First-principles data

At the DFT (r2SCAN) level, a Co3LiO6(001) slab (space group C2/m) shows a γ_surf of 0.4 J/m².
According to DFT (r2SCAN), a GaBe17Cu6(0001) slab (space group R3m) has a γ_surf of 1.7 J/m².
At the DFT (r2SCAN) level, the (001) surface of Ta2VO6 (space group I41/amd) shows a γ_surf of 1.1 J/m².
At the r²SCAN+rVV10 level, an AlSr3Sb2P(100) slab (space group Cmce) shows a γ_surf of 0.5 J/m².
According to DFT (r2SCAN), the (20-1) surface of Fe2Pt3Al (space group P2/m) has a γ_surf of 1.7 J/m².
At the DFT (r2SCAN) level, a Ni2La3Li3Ge(10-10) slab (space group P-62m) (spin-restricted) shows a γ_surf of 0.7 J/m².
At the DFT (r2SCAN) level, a MgCa2Li4Si2N6(10-1) slab (space group C2/m) shows a γ_surf of 1.2 J/m².
At the r²SCAN+U level, a CoBe4CuO6(11-21) slab (space group P6_3/mmc) (spin-restricted) (remark: may be polar) shows a γ_surf of 1.8 J/m².
At the DFT (r2SCAN) level, a Cr4Ni3O9(100) slab (space group C2/c) shows a γ_surf of 1.7 J/m².
At the DFT (r2SCAN) level, an AlGaK2Se4(110) slab (space group I-42m) shows a γ_surf of 0.2 J/m².
According to DFT (r2SCAN), an AlPt5(10-11) slab (space group P-62m) has a γ_surf of 1.7 J/m².
According to DFT (r2SCAN), the (011) surface of Sr3LuScO6 (space group Cmcm) has a γ_surf of 0.9 J/m².
According to DFT (r2SCAN), a Sn8Li6SbBr24(20-1) slab (space group C2/c) (remark: perhaps lowered by a distortion) has a γ_surf of 0.1 J/m².
At the DFT (r2SCAN) level, a Zn2PtNi(110) slab (space group P4/mmm) (spin-restricted) shows a γ_surf of 1.8 J/m².
At the DFT (r2SCAN) level, the (001) surface of Cu24Al7Sn (space group I4/mmm) shows a γ_surf of 1.6 J/m².
According to DFT (r2SCAN), an Al2Nb3C2(114) slab (space group I4/mmm) has a γ_surf of 1.8 J/m².
At the DFT (r2SCAN) level, a WBi2O6(131) slab (space group Aea2) (remark: may be polar) shows a γ_surf of 1.1 J/m².
At the r²SCAN+rVV10 level, a Ru4YCs3Si2P2(010) slab (space group Cmcm) shows a γ_surf of 0.1 J/m².
At the DFT (r2SCAN) level, a CaBaRb4H8(001) slab (space group Pmna) shows a γ_surf of 0.2 J/m².
According to r²SCAN+rVV10, the (10-17) surface of Y6Zr3O13Cl2F2 (space group R-3m) has a γ_surf of 0.9 J/m².
At the DFT (r2SCAN) level, an AuNa2KO2(110) slab (space group Pnnm) shows a γ_surf of 0.5 J/m².
According to DFT (r2SCAN), the (101) surface of TiPt2Cd (space group Pmmn) has a γ_surf of 1.7 J/m².
At the DFT (r2SCAN) level, a PaCa2N3(311) slab (space group Cmcm) (remark: perhaps lowered by a distortion) shows a γ_surf of 0.7 J/m².
At the DFT (r2SCAN) level, the (211) surface of Al2O3 (space group Pbcn) shows a γ_surf of 1.8 J/m². Experiment gives Al2O3 (phase not stated) a mean surface energy of 0.905 J/m² (polycrystal).